{"compound": "dimerized Si(100) slab (2×1 reconstruction, one terminal H per dimer atom)", "system": "band of the rock of CH3 bonded to C (mixed with the C-C stretch of CH2 bonded to C and Si; C-C stretch of CH3 bonded to C; the 2nd highest in wavenumber of 3 such; one mode per cell) at the reacting site after the step Si-H* + Si(nPr)Cl3 → Si-Si(nPr)Cl2* + HCl, 1.2 nm² supercell", "method": "PBEsol", "remark": "not checked against measurements; the product may have lower forms", "infrared intensity (per cell, field normal to the surface) [km/mol]": 0.4}
{"compound": "amorphous SiO2 with 4.1 OH per nm²", "system": "band of the Hf-N stretch of N bonded to two C and Hf (mixed with the rock of CH3 bonded to N; the higher in wavenumber of 2 such; one mode per cell) at the reacting site before the step O-H* + O-Hf(C5H5)(NMe2)2* → (O)2Hf(C5H5)(NMe2)* + HNMe2 (earlier: HfCp(NMe2)3 binds at O-H and loses NMe2 as HNMe2), 1.5 nm² cell", "method": "PBEsol", "remark": "not checked against measurements; one small patch, and a learned potential made the glass", "infrared intensity (per cell, field normal to the surface) [km/mol]": 0.6}
{"compound": "(0001)-oriented β-Si3N4 with 6.0 NH2 and 6.0 NH surface species per nm²", "system": "band of the antisymmetric N-H stretch of weakly hydrogen-bonded NH2 bonded to Si (5 modes per cell) at the reacting site before the step N-H* + Hf(NMe2)4 → N-Hf(NMe2)3* + HNMe2, 1.5 nm² supercell", "method": "PBEsol", "remark": "not checked against measurements; rough, from few k-points", "infrared intensity (per cell, summed over both in-plane directions) [km/mol]": 180}